With GGA-PBEsol, we obtain for fluorite-type NbH₂ a ξ_0 (clean limit) of 1438 nm, a product λ⟨ω²⟩ of EPC constant and mean square phonon frequency of 1023 meV², a clean-limit London penetration depth of 39 nm and a logarithmic average phonon frequency ω_log of 22.8 meV.

Calculations on La2CH (R-3m) with r²SCAN yield a ξ_0 (clean limit) of 504 nm, a defect-free London length λ_L with the r2SCAN functional of 70 nm, a λ⟨ω²⟩ (r2SCAN) of 336 meV² and a logarithmic average phonon frequency ω_log in r2SCAN of 16.9 meV.

Calculations on La6YTh (P4/mmm) with GGA-PBEsol yield a ξ_0 (clean limit) of 16 nm, a product λ⟨ω²⟩ of EPC constant and mean square phonon frequency of 91 meV², a Fermi-surface variation of the superconducting energy gap Δ of 23 %, a clean-limit London penetration depth of 83 nm and a logarithmic average phonon frequency ω_log of 7.0 meV.

With GGA-PBEsol, we obtain for Ac2Cu2I (P-6m2) a ξ_0 (clean limit) of 3154 nm, a product λ⟨ω²⟩ of EPC constant and mean square phonon frequency of 41 meV², a clean-limit London penetration depth of 73 nm and a logarithmic average phonon frequency ω_log of 7.1 meV.